First-principles data

formula; case; theory; result
gaseous Al(O)Me⁻; doublet, anion of: methyloxoaluminium; ωB97X-D3(BJ); "Al-O distance 1.639 Å; Al-C distance 2.021 Å; C-Al-O angle 128 degrees"
the first transition state in the aqueous cleavage of the Al-O bond of AlF2(H2O)-OAl(OH)2(H2O) (a cluster model of Al2O3) by HF2⁻; "3 further explicit waters, etchant at 1 mol/L, a path on which the metal first binds the new group; at this point: Al-F forms"; B3LYP-D4/C-PCM; "Al-O distance (bond to the leaving group) 1.870 Å; magnitude of the imaginary frequency 78 cm-1; Al-F distance (forming bond) 2.901 Å; angle between the forming bond and the bond to the leaving group 78 degrees"